compound, symmetry, case, theory, remark, surface energy σ [J m⁻²]
AlSiCN, P3m1, (20-21)-oriented surface, r2SCAN, may be polar, 1.5
Cu2Al2Te3S, C2, (110)-oriented surface, r2SCAN+rVV10, -, 0.5
MgAl10O16, R3m, (10-11)-oriented surface, r2SCAN, may be polar, 1.8
Ni3CoO6, R-3, (0001)-oriented surface, r2SCAN, -, 1.2
hcp Sc, P63/mmc, (10-11) surface, r2SCAN, -, 1.3
K2Ca(SeO3)2, R-3m, (01-15)-oriented surface, r2SCAN+rVV10, -, 0.4
ZrVTc2, Fm-3m, (311) surface, r2SCAN, -, 2.7
TaB, I41/amd, (112)-oriented surface, r2SCAN, -, 3.2